Calculated properties

## La₃Sn intermetallic in Pm3̄m
r2SCAN meta-GGA results
absorption cross section per unit volume of a small sphere in water from 400 to 700 nm: 18 μm²/μm³
absorption cross section per unit volume of a small sphere in water from 700 to 1350 nm: 4.9 μm²/μm³

## SrPd₃P (strontium palladium phosphide) in P4mm
r2SCAN meta-GGA results
absorption cross section per unit volume of a small sphere in water from 400 to 700 nm: 18 μm²/μm³
absorption cross section per unit volume of a small sphere in water from 700 to 1350 nm: 6.0 μm²/μm³

## TbPtIn intermetallic in P6̄2m
r2SCAN meta-GGA results
absorption cross section per unit volume of a small sphere in water from 400 to 700 nm: 15 μm²/μm³
absorption cross section per unit volume of a small sphere in water from 700 to 1350 nm: 7.3 μm²/μm³

## TlLa5Te4 in I4/m
r²SCAN+rVV10 results
absorption cross section per unit volume of a small sphere in water from 400 to 700 nm: 20 μm²/μm³
absorption cross section per unit volume of a small sphere in water from 700 to 1350 nm: 11 μm²/μm³

## Ba₂Au₃ZnGa₄ intermetallic in P4̄m2
r2SCAN meta-GGA results
absorption cross section per unit volume of a small sphere in water from 400 to 700 nm: 22 μm²/μm³
absorption cross section per unit volume of a small sphere in water from 700 to 1350 nm: 5.5 μm²/μm³

## ZrGe in Fm-3m
r2SCAN meta-GGA results
absorption cross section per unit volume of a small sphere in water from 400 to 700 nm: 14 μm²/μm³
absorption cross section per unit volume of a small sphere in water from 700 to 1350 nm: 4.8 μm²/μm³

## BaRhSi3 in I4mm
r2SCAN meta-GGA results
absorption cross section per unit volume of a small sphere in water from 400 to 700 nm: 19 μm²/μm³
absorption cross section per unit volume of a small sphere in water from 700 to 1350 nm: 5.1 μm²/μm³

## CaYGa₃ intermetallic in Cmcm
r2SCAN meta-GGA results
absorption cross section per unit volume of a small sphere in water from 400 to 700 nm: 17 μm²/μm³
absorption cross section per unit volume of a small sphere in water from 700 to 1350 nm: 7.4 μm²/μm³

## LaNiPd2Ga4 in R-3m
r2SCAN meta-GGA results
absorption cross section per unit volume of a small sphere in water from 400 to 700 nm: 20 μm²/μm³
absorption cross section per unit volume of a small sphere in water from 700 to 1350 nm: 6.8 μm²/μm³

## Ga₃Bi intermetallic in Pm3̄m
r2SCAN meta-GGA results
absorption cross section per unit volume of a small sphere in water from 400 to 700 nm: 6.5 μm²/μm³
absorption cross section per unit volume of a small sphere in water from 700 to 1350 nm: 0.98 μm²/μm³

## La₂TiRh₃Ge₄ (lanthanum titanium rhodium germanide) in P4̄m2
r2SCAN meta-GGA results
absorption cross section per unit volume of a small sphere in water from 400 to 700 nm: 20 μm²/μm³
absorption cross section per unit volume of a small sphere in water from 700 to 1350 nm: 5.7 μm²/μm³

## SrCa₃Pt intermetallic in Cmmm
r2SCAN meta-GGA results
absorption cross section per unit volume of a small sphere in water from 400 to 700 nm: 51 μm²/μm³
absorption cross section per unit volume of a small sphere in water from 700 to 1350 nm: 7.0 μm²/μm³

## AgAu₆Ga intermetallic in P4/mmm
r2SCAN meta-GGA results
absorption cross section per unit volume of a small sphere in water from 400 to 700 nm: 26 μm²/μm³
absorption cross section per unit volume of a small sphere in water from 700 to 1350 nm: 1.8 μm²/μm³

## Sc₂CuZn₂ intermetallic in C2/m
r2SCAN meta-GGA results
absorption cross section per unit volume of a small sphere in water from 400 to 700 nm: 25 μm²/μm³
absorption cross section per unit volume of a small sphere in water from 700 to 1350 nm: 5.4 μm²/μm³

## La₄InGe₂ (lanthanum indium germanide) in I4̄2d
r2SCAN meta-GGA results
absorption cross section per unit volume of a small sphere in water from 400 to 700 nm: 18 μm²/μm³
absorption cross section per unit volume of a small sphere in water from 700 to 1350 nm: 6.3 μm²/μm³

## Sc4Mg5Zr in P4/mmm
r2SCAN meta-GGA results
absorption cross section per unit volume of a small sphere in water from 400 to 700 nm: 21 μm²/μm³
absorption cross section per unit volume of a small sphere in water from 700 to 1350 nm: 6.2 μm²/μm³

## La₂NiPdSi₄ (lanthanum nickel palladium silicide) in Amm2
r2SCAN meta-GGA results
absorption cross section per unit volume of a small sphere in water from 400 to 700 nm: 17 μm²/μm³
absorption cross section per unit volume of a small sphere in water from 700 to 1350 nm: 6.7 μm²/μm³

## NaCuSe₃ (sodium copper selenide) in C2/c
r2SCAN meta-GGA results
absorption cross section per unit volume of a small sphere in water from 400 to 700 nm: 19 μm²/μm³
absorption cross section per unit volume of a small sphere in water from 700 to 1350 nm: 12 μm²/μm³

## Nb₂NiRh₂ intermetallic in C2/m
r2SCAN meta-GGA results
absorption cross section per unit volume of a small sphere in water from 400 to 700 nm: 9.5 μm²/μm³
absorption cross section per unit volume of a small sphere in water from 700 to 1350 nm: 3.6 μm²/μm³

## RuRh4 in I4/m
r2SCAN meta-GGA results
absorption cross section per unit volume of a small sphere in water from 400 to 700 nm: 5.9 μm²/μm³
absorption cross section per unit volume of a small sphere in water from 700 to 1350 nm: 1.4 μm²/μm³

## CaIrZn intermetallic in Imma
r2SCAN meta-GGA results
absorption cross section per unit volume of a small sphere in water from 400 to 700 nm: 22 μm²/μm³
absorption cross section per unit volume of a small sphere in water from 700 to 1350 nm: 6.0 μm²/μm³

## MgNi₄Ga₈ intermetallic in I4/mmm
r2SCAN meta-GGA results
absorption cross section per unit volume of a small sphere in water from 400 to 700 nm: 14 μm²/μm³
absorption cross section per unit volume of a small sphere in water from 700 to 1350 nm: 4.2 μm²/μm³

## Ti₈Pd₃Ag intermetallic in P4/mmm
r2SCAN meta-GGA results
absorption cross section per unit volume of a small sphere in water from 400 to 700 nm: 15 μm²/μm³
absorption cross section per unit volume of a small sphere in water from 700 to 1350 nm: 3.9 μm²/μm³

## Mg₂Rh₄AlGe (magnesium rhodium aluminum germanide) in P4/mmm
r2SCAN meta-GGA results
absorption cross section per unit volume of a small sphere in water from 400 to 700 nm: 18 μm²/μm³
absorption cross section per unit volume of a small sphere in water from 700 to 1350 nm: 5.8 μm²/μm³

## Pd12ZnAl3 in P4/mmm
r2SCAN meta-GGA results
absorption cross section per unit volume of a small sphere in water from 400 to 700 nm: 14 μm²/μm³
absorption cross section per unit volume of a small sphere in water from 700 to 1350 nm: 5.4 μm²/μm³

## Zr₆InBi intermetallic in Amm2
r2SCAN meta-GGA results
absorption cross section per unit volume of a small sphere in water from 400 to 700 nm: 14 μm²/μm³
absorption cross section per unit volume of a small sphere in water from 700 to 1350 nm: 5.1 μm²/μm³

## Rh₃CuGa₂ intermetallic in P3̄m1
r2SCAN meta-GGA results
absorption cross section per unit volume of a small sphere in water from 400 to 700 nm: 16 μm²/μm³
absorption cross section per unit volume of a small sphere in water from 700 to 1350 nm: 6.6 μm²/μm³

## Au₇Ga₅ intermetallic in P1̄
r2SCAN meta-GGA results
absorption cross section per unit volume of a small sphere in water from 400 to 700 nm: 13 μm²/μm³
absorption cross section per unit volume of a small sphere in water from 700 to 1350 nm: 2.8 μm²/μm³

## Rh4GaSb in Cmcm
r2SCAN meta-GGA results
absorption cross section per unit volume of a small sphere in water from 400 to 700 nm: 14 μm²/μm³
absorption cross section per unit volume of a small sphere in water from 700 to 1350 nm: 3.4 μm²/μm³

## MgNiGa2 in Cmcm
r2SCAN meta-GGA results
absorption cross section per unit volume of a small sphere in water from 400 to 700 nm: 14 μm²/μm³
absorption cross section per unit volume of a small sphere in water from 700 to 1350 nm: 4.8 μm²/μm³

## SrPdGa6 in P4/mmm
r2SCAN meta-GGA results
absorption cross section per unit volume of a small sphere in water from 400 to 700 nm: 14 μm²/μm³
absorption cross section per unit volume of a small sphere in water from 700 to 1350 nm: 5.2 μm²/μm³

## Ta₄C₂SbP in P6̄m2
r2SCAN meta-GGA results
absorption cross section per unit volume of a small sphere in water from 400 to 700 nm: 13 μm²/μm³
absorption cross section per unit volume of a small sphere in water from 700 to 1350 nm: 4.6 μm²/μm³